Simulation summary

Compound, Symmetry, System, Functional, Remark, Result
α-quartz SiO2, P3221, "B on Si's site next to S on O's site, charge -1, C1 symmetry, local vibrational mode: the highest of 2, in a phonon gap", RPBE at r2SCAN's lattice, "its lab check passed, but had no case like this", harmonic wavenumber 905 1/cm
Si(110) surface with all other sites capped by H, -, "band of the antisymmetric deformation of CH3 bonded to Si (2 modes per cell) at the reacting site after the step SiH3CH3(g) → SiH2CH3* + H* (at two bonded surface atoms (bare Si and bare Si)), in-plane cell area of 1.3 nm²", rev-vdW-DF2, the product may have lower forms, intensity-weighted centroid of the harmonic frequencies 1402 1/cm
monoclinic HfO2, -, "complex formed by a carbon atom occupying an oxygen lattice site and a niobium atom occupying a hafnium lattice site, charge -1, at a 4-fold site of O, C1 symmetry, local vibrational mode: the only one, mainly a stretch of Nb-C", PBEsol at r2SCAN's lattice, "its lab check passed, but had no case like this", harmonic wavenumber 887 1/cm
β-Si3N4(0001) surface terminated with 6.0 NH2 and 6.0 NH per nm², -, "band of the rock of CH3 bonded to N (mixed with the rock of CH3 bonded to C; the higher in wavenumber of 2 such; 3 modes per cell) at the reacting site after the step N-H* + Hf(NEtMe)4 → N-Hf(NEtMe)3* + HNEtMe, in-plane cell area of 1.5 nm²", r2SCAN+rVV10, such values missed their lab check in r2SCAN+rVV10; the product may have lower forms, intensity-weighted centroid of the harmonic frequencies 1230 1/cm